Simulation summary

Crystal & Space group & Case & Functional & Atomic volume [Å³/atom] \\
\hline
Nd2ZnTiO6 & P4/mmm, no. 123 & 15 GPa & PBEsol & 10.9 \\
chalcopyrite CuAlTe2 & - & ε_[110] = +2.4%, uniaxial & PBE & 28.4 \\
In2GaTlSb4 & Pm, no. 6 & - & PET-OMat-S (machine-learned potential) & 35.4 \\
ordered Hf0.2Zr0.4Ti0.4N & R-3m, no. 166 & ε_[0001] = -1%, uniaxial & PBEsol & 10.7 \\
YSc3InN5 & Imm2, no. 44 & 15 GPa & PBEsol & 11.3 \\
Pb3HfZrNbO9 & P3m1, no. 156 & - & PBEsol & 13.9 \\
HgPb2Sn & Cm, no. 8 & 1.5 GPa & PBEsol & 26.7 \\
TiSiO4 & P2, no. 3 & ε_biax = -3% in the (100) plane & MACE-MPA-0 (machine-learned potential) & 15.3 \\